Calculations on the (100) surface of tetragonal GeO2 (8.9 Å film) with HSE06@PBE yield an electron affinity of 5.87 eV.
With PBE+D3(BJ), we obtain for an atomically thin sheet of InGaSe2 (indium gallium selenide) (P3m1) (2 layers) (remark: doubtful) an electron affinity of 4.36 eV.
Calculations on the (100) surface of Sr2ZrTiO6 (I4/m) (5.6 Å film) with GGA-PBEsol yield an electron affinity of 1.81 eV.
Calculations on an atomically thin sheet of PbSnO2 (lead tin oxide) (I-4m2) (2 layers) with HSE06 yield an electron affinity of 2.65 eV.
Calculations on the (0001) surface of beta-Ge3N4 (6.2 Å film) with GGA-PBEsol yield an electron affinity of 5.13 eV.
With HSE06@PBE, we obtain for the (10-10) surface of wurtzite MgTe (11.9 Å film) an electron affinity of 3.03 eV.
With PBEsol+D3(BJ), we obtain for a sheet of Sb6SSe4Te4 (remark: doubtful) an electron affinity of 4.42 eV.
With GGA-PBE, we obtain for an atomically thin sheet of Rh2Ta2TeS7 (remark: doubtful) an electron affinity of 4.93 eV.
With PW91, we obtain for the (010) surface of Ga2In2PAs3 (Cm) (8.2 Å film) an electron affinity of 3.79 eV.
Calculations on a thin film exposing the (100) face of HgZnF4 (mercury zinc fluoride) (about 10 Å thick ({110} on the underlying tetragonal axes)) with LDA yield an electron affinity of 6.65 eV.
With r²SCAN, we obtain for the (11-20) surface of CaTiO2Te (P3m1) (3.7 Å film) an electron affinity of 3.07 eV.
Calculations on the (110) surface of zinc blende SiGe (7.8 Å film, hydrogen-capped) with HSE06@PBE yield an electron affinity of 3.06 eV.
With optB88-vdW, we obtain for an atomically thin sheet of MoSSe (P-3m1) (2 layers) an electron affinity of 4.78 eV.
With PBE+D3(BJ), we obtain for an atomically thin sheet of BiSbSeTe2 (C2/m) (2 layers) an electron affinity of 4.45 eV.
Calculations on the (11-20) surface of TiSiC2 (P3m1) (6.5 Å film) with GGA-PBEsol yield an electron affinity of 3.48 eV.
With LAK, we obtain for an atomically thin sheet of 1T-HfS2 (3 layers) an electron affinity of 5.10 eV.
In experiments on AlN (P63mc), the electron affinity is 1.9 eV. With vdW-DF-C09, we obtain for the (11-20) surface of AlN (aluminum nitride) (6.3 Å film) an electron affinity of 3.20 eV.
Calculations on the (010) surface of Li4GeSiS6 (Cm) (17.7 Å film) with PBE+D3 yield an electron affinity of 3.67 eV.
Calculations on the (100) surface of CdZn2S3 (I-4m2) (5.9 Å film) with PBEsol+D3(BJ) yield an electron affinity of 3.97 eV.
Calculations on the (100) surface of Pb5S4Se (C2/m) (12.3 Å film) with HSE06@PBE (remark: doubtful: the step to a band edge, which was taken from another method's bands, may not hold here) yield an electron affinity of 3.65 eV.
With GGA-PBEsol, we obtain for neutral sulfur on the selenium site in a sheet of In2SeS (36-atom cell) (remark: doubtful) an electron affinity of 4.56 eV.
Experiment gives AlAs (F-43m) an electron affinity of 3.5 eV (approximate value). With PBEsol+D3, we obtain for the (110) surface of AlAs (aluminum arsenide) (6.1 Å film) an electron affinity of 5.02 eV.
Calculations on the (100) surface of InGaP2 (Pmn21) (4.0 Å film) with GGA-PBEsol yield an electron affinity of 3.75 eV.
As measured, ZrO2 (phase not stated) has an electron affinity of 2.5 eV. With LDA, we obtain for the (010) surface of baddeleyite (ZrO2) (7.9 Å film) an electron affinity of 1.85 eV.
With HSE06@PBE, we obtain for an atomically thin sheet of MoWS3Se (Cm) (1 layer) (remark: doubtful) an electron affinity of 3.87 eV.
Calculations on an atomically thin sheet of Pt4S4TeSe3 with GGA-PBE (remark: doubtful) yield an electron affinity of 4.89 eV.
Calculations on the (100) surface of In4GaAs2Bi3 (I-4m2) (9.2 Å film) with r²SCAN yield an electron affinity of 4.03 eV.
In the lab, CdS (P63mc) shows an electron affinity of 4.5 eV. With r²SCAN, we obtain for the (110) surface of cubic CdS (F-43m) (12.4 Å film) an electron affinity of 4.26 eV.
With HSE06, we obtain for the (110) surface of PbSnTe2 (lead tin telluride) (P4/mmm) (9.5 Å film) an electron affinity of 3.67 eV.
With GGA-PBE, we obtain for the (11-20) surface of InAl2P3 (P3m1) (7.9 Å film) an electron affinity of 4.20 eV.
With PBE+D3(BJ), we obtain for a thin film exposing the (110) face of Na2HgO2 (sodium mercury oxide) (about 7 Å thick, with Cu for the outermost Hg) an electron affinity of 4.00 eV.
With GGA-PBEsol, we obtain for the (11-20) surface of CdHgTe2 (cadmium mercury telluride) (R3m) (4.7 Å film) an electron affinity of 3.61 eV.